tetragonal Co2ZrSi2 (I4/mmm, no. 139), Mo-for-Co substitution, substitution level 1/10 / DFT (LDA) / density of states within about 0.4 eV of the Fermi level: 0.677 states/eV per atom
hexagonal Nb3S4 (P63/m, no. 176), Br-for-S substitution (6-fold site), 12.5% Br doping / DFT-r2SCAN / density of states within about 0.4 eV of the Fermi level: 0.328 states/eV per atom
cubic Sc6Al2CO (Fm-3m, no. 225), Zn-for-Al substitution, substitution level 1/8 / DFT-r2SCAN / density of states within about 0.4 eV of the Fermi level: 0.427 states/eV per atom
rhombohedral GeSi8C (R3m, no. 160), Ga-for-Si substitution (site 1 of 8), substitution level 1/32 / TPSS / density of states within about 0.4 eV of the Fermi level: 0.098 states/eV per atom
monoclinic NbSn2S4Se2 (C2/m, no. 12) / DFT-r2SCAN / density of states within about 0.4 eV of the Fermi level: 0.280 states/eV per atom
NbWCr2 (P4/mmm), Hf substituting for W, 1 in 8 / DFT-HSE06 / density of states within about 0.4 eV of the Fermi level: 0.589 states/eV per atom
ZrTi2Se6, neutral Ti vacancy in a sheet, 27-atom cell / DFT-PBEsol / density of states within about 0.4 eV of the Fermi level: 0.209 states/eV per atom
trigonal Sn4S6SeTe (P3m1, no. 156) / optB88-vdW (remark: doubtful) / density of states within about 0.4 eV of the Fermi level: 0.140 states/eV per atom
monoclinic Pt2NiAgCu8 (P2/m, no. 10) / BEEF-vdW / density of states within about 0.4 eV of the Fermi level: 0.531 states/eV per atom
tetragonal MgSc2Hf (P4/mmm, no. 123), neutral Mg-on-Sc antisite, 48 atoms per supercell / r²SCAN+rVV10+SOC / density of states within about 0.4 eV of the Fermi level: 0.927 states/eV per atom
tetragonal diplatinum silicide, Ga-for-Pt substitution, 6.25% Ga doping / DFT-r2SCAN / density of states within about 0.4 eV of the Fermi level: 0.338 states/eV per atom
orthorhombic TiRhAs (Pnma, no. 62), Sc-for-Ti substitution, substitution level 1/8 / DFT-PBEsol / density of states within about 0.4 eV of the Fermi level: 0.507 states/eV per atom
hexagonal ZrNi3Ge2 (P63/mmc, no. 194), neutral Zr-on-Ni antisite (7-fold site), 36 atoms per supercell / DFT-HSE06 / density of states within about 0.4 eV of the Fermi level: 0.408 states/eV per atom
orthorhombic Ti4AlC2O (Amm2, no. 38) / DFT-r2SCAN / density of states within about 0.4 eV of the Fermi level: 0.343 states/eV per atom
cubic CuGa4AlO8 (F-43m, no. 216), neutral interstitial H, 28 atoms per supercell / DFT-HSE06 (remark: doubtful: a missing or small moment may come from starting with too little spin, or none) / density of states within about 0.4 eV of the Fermi level: 0.084 states/eV per atom
tetragonal YFePd6 (P4/mmm, no. 123), Sr-for-Y substitution, substitution level 1/4 / DFT-r2SCAN / density of states within about 0.4 eV of the Fermi level: 0.645 states/eV per atom / spin polarisation near the Fermi level: -21.73 % / net spin moment of the cell: 17.95 μB / largest spin moment on one atom: 3.641 μB
orthorhombic pentaniobium trisilicide (Nb5Si3) (Fmmm, no. 69), Y-for-Nb substitution (site 3 of 3), substitution level 1/20 / DFT-r2SCAN / density of states within about 0.4 eV of the Fermi level: 0.365 states/eV per atom
rhombohedral NiAuCu2Zn4 (R-3m, no. 166), neutral Au monovacancy, 32 atoms per supercell / DFT-HSE06 / density of states within about 0.4 eV of the Fermi level: 0.227 states/eV per atom
tetragonal Si11C (P-4m2, no. 115), neutral interstitial Cu, 48 atoms per supercell / rev-vdW-DF2 / density of states within about 0.4 eV of the Fermi level: 0.117 states/eV per atom
trigonal Nb3MoCo8 (P3m1, no. 156) / DFT-r2SCAN / density of states within about 0.4 eV of the Fermi level: 1.111 states/eV per atom / spin polarisation near the Fermi level: -26.88 % / largest spin moment on one atom: 1.820 μB
tetragonal LaZrGe (I4/mmm, no. 139), neutral La monovacancy, 30 atoms per supercell / MS0 / density of states within about 0.4 eV of the Fermi level: 1.076 states/eV per atom
tetragonal TaVMoRu (P4mm, no. 99), neutral vanadium-on-Ru antisite, 32 atoms per supercell / DFT-HSE06 / density of states within about 0.4 eV of the Fermi level: 0.399 states/eV per atom
cubic Ti2MoAu (Fm-3m, no. 225), neutral Au-on-Ti antisite, 32 atoms per supercell / r²SCAN+SOC / density of states within about 0.4 eV of the Fermi level: 0.746 states/eV per atom
Ca6MgGa (I4/mmm), neutral Ca interstitial, 32-atom cell / BEEF-vdW (remark: doubtful: a label or description may not fit the structure that was computed) / density of states within about 0.4 eV of the Fermi level: 0.972 states/eV per atom
ZrCuGe (I4/mmm) / DFT (LDA) / density of states within about 0.4 eV of the Fermi level: 0.341 states/eV per atom
cubic BaCa3Pd (Pm-3m, no. 221) / DFT-HSE06 / density of states within about 0.4 eV of the Fermi level: 0.749 states/eV per atom
triclinic Hf3Ta3NbC7 (P1, no. 1) / rev-vdW-DF2 / density of states within about 0.4 eV of the Fermi level: 0.272 states/eV per atom
trigonal Mg3Y3Zn2Al (P31m, no. 157) / rev-vdW-DF2 / density of states within about 0.4 eV of the Fermi level: 0.687 states/eV per atom
hexagonal CaYPt4Sn2 (P-6m2, no. 187), neutral Pt monovacancy (next to 1 Ca, 4 Pt, 3 Sn and 3 Y), 32 atoms per supercell / HSE12s / density of states within about 0.4 eV of the Fermi level: 0.424 states/eV per atom
hexagonal SrCuP (P-6m2, no. 187), Ba-for-Sr substitution, substitution level 1/8 / r²SCAN+SOC / density of states within about 0.4 eV of the Fermi level: 0.204 states/eV per atom
monoclinic Sr2Cu2Zn (C2/m, no. 12) / BEEF-vdW / density of states within about 0.4 eV of the Fermi level: 0.535 states/eV per atom
HfRuPdGa (I-4m2), Ti substituting for Hf, 1 in 8 / HSE12 / density of states within about 0.4 eV of the Fermi level: 0.201 states/eV per atom